Computed values

We ran B2GP-PLYP-D3(BJ)//ωB97X-D3(BJ) on the gas-phase electron-impact dissociative ionization e + RhO(OH)2 → RhO(OH)⁺ + OH + 2e (remark: not checked against measurements; spin-contaminated) and found that its thermochemical onset at 0 K is 12.75 eV. When the dipolar dissociation (DD) channel e⁻ + CHF2CH2 → F⁻ + [C2H3F]⁺ + e⁻ (gas phase) (parent molecule: 2,2-difluoroethyl radical) is calculated with ωB97M-V//ωB97X-D3(BJ) (remark: not checked against measurements), the thermochemical onset at 0 K is 9.03 eV. We ran PBE0-D3(BJ)//ωB97X-D3(BJ) on the gas-phase dissociative ionization e⁻ + Ti(tBu)Cl3 → Ti(tBu)Cl2 + Cl⁺ + 2 e⁻ (remark: not checked against measurements) and found that its thermochemical onset at 0 K is 17.22 eV. When the reaction CF3OCH3(g) + e⁻ → CF3OCH2⁺(g) + H(g) + 2e⁻ (parent molecule: methyl trifluoromethyl ether) is calculated with r2SCAN-D4//ωB97X-D3(BJ), the thermochemical onset at 0 K is 12.30 eV. We ran r2SCAN-D4//ωB97X-D3(BJ) on the gas-phase ion-pair formation e⁻ + SiBr(NMe2)3 → SiBr(NMe2)2⁺ + NMe2⁻ + e⁻ (remark: not checked against measurements) and found that its thermochemical onset at 0 K is 9.25 eV. We ran PBE0-D3(BJ)//ωB97X-D3(BJ) on Cl⁺ fragment ion production via e⁻ + HfHCl2 → HfHCl + Cl⁺ + 2e⁻ in the gas phase (remark: not checked against measurements) and found that its thermochemical onset at 0 K is 18.37 eV. We ran ωB97M-V//ωB97X-D3(BJ) on the gas-phase dissociative ionization e⁻ + SiMe2(NMe2)2 → SiMe(NMe2)2⁺ + CH3 + 2 e⁻ (remark: not checked against measurements) and found that its thermochemical onset at 0 K is 9.02 eV. When the gas-phase dissociative ionization e⁻ + PbOF → PbO⁺ + F + 2 e⁻ is calculated with r2SCAN-D4//ωB97X-D3(BJ) (remark: not checked against measurements), the thermochemical onset at 0 K is 12.08 eV. We ran PBE0-D3(BJ)//ωB97X-D3(BJ) on gas-phase OH⁺ formation via e⁻ + GeF3(OH) → GeF3 + OH⁺ + 2e⁻ (remark: not checked against measurements) and found that its thermochemical onset at 0 K is 17.19 eV. We ran B2GP-PLYP-D3(BJ)//ωB97X-D3(BJ) on the gas-phase dissociative ionization e⁻ + RuCp(SiH3)(CO) → Ru(SiH3)(CO) + Cp⁺ + 2 e⁻ (remark: not checked against measurements) and found that its thermochemical onset at 0 K is 12.86 eV. We ran r2SCAN-D4//ωB97X-D3(BJ) on the gas-phase ion-pair formation e⁻ + NEtMe2 → CH2NMe2⁺ + CH3⁻ + e⁻ (parent molecule: ethyldimethylamine) (remark: not checked against measurements) and found that its thermochemical onset at 0 K is 8.86 eV. We ran CCSD(T)//ωB97X-D3(BJ) on the gas-phase ion-pair formation e⁻ + Mo(OH) → Mo⁺ + OH⁻ + e⁻ (remark: not checked against measurements) and found that its thermochemical onset at 0 K is 8.89 eV. We ran B2GP-PLYP-D3(BJ)//ωB97X-D3(BJ) on the gas-phase ion-pair formation e⁻ + SnMe2(CF3) → SnMe(CF3)⁻ + CH3⁺ + e⁻ (remark: not checked against measurements) and found that its thermochemical onset at 0 K is 9.84 eV. We ran B2GP-PLYP-D3(BJ)//ωB97X-D3(BJ) on the gas-phase dissociative ionization e⁻ + Ru(CO)2(NH3) → Ru(CO)2 + NH3⁺ + 2 e⁻ (remark: not checked against measurements) and found that its thermochemical onset at 0 K is 11.60 eV. When the gas-phase ion-pair formation e⁻ + Nb(O)Me → NbO⁺ + CH3⁻ + e⁻ is calculated with ωB97M-V//ωB97X-D3(BJ) (remark: not checked against measurements), the thermochemical onset at 0 K is 9.55 eV. When fragmentation of a free BiCl molecule into atomic bismuth and the Cl⁻ anion upon electron capture is calculated with B2GP-PLYP-D3(BJ)//ωB97X-D3(BJ) (remark: not checked against measurements), the thermochemical onset at 0 K is -0.45 eV. When the reaction MoOS(g) + e⁻ → MoO⁺(g) + S(g) + 2e⁻ is calculated with B2GP-PLYP-D3(BJ)//ωB97X-D3(BJ) (remark: not checked against measurements; a ground state's spin is unsure), the thermochemical onset at 0 K is 12.39 eV. We ran PBE0-D3(BJ)//ωB97X-D3(BJ) on the gas-phase electron-impact dissociative ionization e + Ru(C6H6)(C4H6) → Ru(C4H6)⁺ + C6H6 + 2e (ligand: butadiene) (remark: not checked against measurements) and found that its thermochemical onset at 0 K is 9.28 eV. We ran r2SCAN-D4//ωB97X-D3(BJ) on the gas-phase ion-pair formation e⁻ + SiMe2(NCO) → SiMe(NCO)⁺ + CH3⁻ + e⁻ (remark: not checked against measurements) and found that its thermochemical onset at 0 K is 10.68 eV. We ran r2SCAN-D4//ωB97X-D3(BJ) on the gas-phase electron-impact dissociative ionization e + Nb(SH)5 → Nb(SH)4⁺ + SH + 2e (remark: not checked against measurements) and found that its thermochemical onset at 0 K is 9.26 eV. We ran CCSD(T)//ωB97X-D3(BJ) on the gas-phase ion-pair formation e⁻ + SnMe2(NH2)2 → SnMe(NH2)2⁺ + CH3⁻ + e⁻ (remark: not checked against measurements) and found that its thermochemical onset at 0 K is 9.13 eV. We ran PBE0-D3(BJ)//ωB97X-D3(BJ) on the gas-phase dissociative electron attachment e⁻ + Hhfac → CF3C(OH)CHCO⁻ (rearranged) + CF3 (parent molecule: hexafluoroacetylacetone (enol)) (remark: not checked against measurements) and found that its thermochemical onset at 0 K is 0.13 eV. When the reaction SiOI(g) + e⁻ → SiI⁺(g) + O(g) + 2e⁻ is calculated with r2SCAN-D4//ωB97X-D3(BJ) (remark: not checked against measurements), the thermochemical onset at 0 K is 13.19 eV. When the gas-phase ion-pair formation e⁻ + AlMe2(Me-amd) → AlMe(Me-amd)⁺ + CH3⁻ + e⁻ (Me-amd: N,N'-dimethylacetamidinato) is calculated with PBE0-D3(BJ)//ωB97X-D3(BJ) (remark: not checked against measurements), the thermochemical onset at 0 K is 8.55 eV. We ran B2GP-PLYP-D3(BJ)//ωB97X-D3(BJ) on the gas-phase dissociative ionization e⁻ + OEt → MeCHO + H⁺ + 2 e⁻ (parent molecule: ethoxyl radical) (remark: not checked against measurements; a structure keeps a stray imaginary mode) and found that its thermochemical onset at 0 K is 14.19 eV. When the gas-phase dissociative electron attachment e⁻ + MgCp(SH) → MgCp⁻ + SH is calculated with ωB97M-V//ωB97X-D3(BJ) (remark: not checked against measurements), the thermochemical onset at 0 K is 2.69 eV. When the gas-phase electron-impact dissociative ionization e + RuBr(CO)3 → RuBr(CO)2⁺ + CO + 2e is calculated with PBE0-D3(BJ)//ωB97X-D3(BJ) (remark: not checked against measurements), the thermochemical onset at 0 K is 10.04 eV. We ran PBE0-D3(BJ)//ωB97X-D3(BJ) on the gas-phase ion-pair formation e⁻ + Hf(NEtMe)2 → Hf(NEtMe)⁺ + NEtMe⁻ + e⁻ (remark: not checked against measurements) and found that its thermochemical onset at 0 K is 9.00 eV. When the gas-phase dissociative electron attachment e⁻ + Ni(MeCp) → Ni⁻ + MeCp is calculated with ωB97M-V//ωB97X-D3(BJ) (remark: not checked against measurements), the thermochemical onset at 0 K is 1.73 eV. We ran B2GP-PLYP-D3(BJ)//ωB97X-D3(BJ) on the gas-phase dissociative electron attachment e⁻ + Ti(SiMe3)Cl3 → TiCl3 + SiMe3⁻ (remark: not checked against measurements) and found that its thermochemical onset at 0 K is 1.32 eV. We ran ωB97M-V//ωB97X-D3(BJ) on gas-phase negative ion formation via e⁻ + BI2 → BI⁻ + I (remark: not checked against measurements) and found that its thermochemical onset at 0 K is 1.44 eV. When the gas-phase ion-pair formation e⁻ + Si(NEt2)(OMe)2 → Si(NEt2)(OMe)⁺ + OCH3⁻ + e⁻ is calculated with PBE0-D3(BJ)//ωB97X-D3(BJ) (remark: not checked against measurements), the thermochemical onset at 0 K is 9.00 eV.